| Formula | System | Functional | Remark | Result |
|---|---|---|---|---|
| Si on W's site in amorphous WN | mean over sites | RPBE on r2SCAN geometries | not checked against measurements; a learned potential made the glass | E_f of the substitutional defect relative to bulk Si and bulk W 0.37 eV |
| InGaZnO₄ (amorphous) | Ga atom (bonded to 5 O; 3.51 Å from the defect) at an O vacancy (charge 0; the missing O was bonded to 1 In, 1 Ga and 1 Zn; nearest metals Zn at 1.7 Å, Ga at 1.7 Å, In at 2.5 Å, Ga at 2.6 Å and In at 2.9 Å) | HSE06 on r2SCAN geometries | such values missed their lab check; a learned potential made the glass; includes a lasting rearrangement of the glass | ⁷¹Ga quadrupole coupling constant (C_Q) -15.7 MHz |
| reaction RuOF4(g) + 1/3 Al(CH3)3(g) → Ru(s) + 1/3 AlF3(g) + CF2O(g) + H2(g) + HF(g) | - | CCSD(T) with measured sublimation enthalpies | - | ΔH_rxn(298 K) -5.66 eV |
| hydroxylated monoclinic HfO2(001), with 7.6 bridging OH per nm², after adsorbing 1.9 HCl per nm² | 1.05 nm² cell | r2SCAN+rVV10 | - | highest occupied state of the slab relative to the vacuum level -7.29 eV; LUMO level of the slab relative to vacuum -2.78 eV |